Al9Mn3Y2 in Cmcm by r²SCAN -> magnetic moment per atom 0.55 Bohr magnetons per atom
TiLaSbO6 in P312 by HSE06 -> magnetic moment per atom 0.00 Bohr magnetons per atom
Ta19O20 in Cmmm by r²SCAN -> magnetic moment per atom 0.00 Bohr magnetons per atom
CdZn2Sn3N6 in C2 by r²SCAN+rVV10 -> magnetic moment per atom 0.00 Bohr magnetons per atom
GaZnPS in R3m by r²SCAN -> magnetic moment per atom 0.00 Bohr magnetons per atom
Li4MgO3 in Pbcn by HSE06 -> magnetic moment per atom 0.00 Bohr magnetons per atom
Sc6HfNb5O24 in P-1 by r²SCAN -> magnetic moment per atom 0.00 Bohr magnetons per atom
BaZr12C9O6 in Cmcm by r²SCAN -> magnetic moment per atom 0.00 Bohr magnetons per atom
TaZrS in P4/nmm by r²SCAN+rVV10 -> magnetic moment per atom 0.00 Bohr magnetons per atom
Ta2Zr5Mg2N10 in R-3m by r²SCAN -> magnetic moment per atom 0.00 Bohr magnetons per atom
ordered Cd0.5Zn0.5BeO2 in Pc by r²SCAN -> magnetic moment per atom 0.00 Bohr magnetons per atom
Bi7BePd16 in P-1 by r²SCAN -> magnetic moment per atom 0.00 Bohr magnetons per atom